DFT results

1. monoclinic Ni$_2$Hf$_3$Ge$_4$ (space group C2/m): hybrid DFT (HSE06) formation enthalpy -0.63 eV per atom
2. hexagonal GaCuMn (space group P6$_3$/mmc), (10$\bar{1}$0) face, d$_{slab}$ = 10.6 Å: SevenNet-0 (machine-learned potential) surface energy γ 1.28 J/m2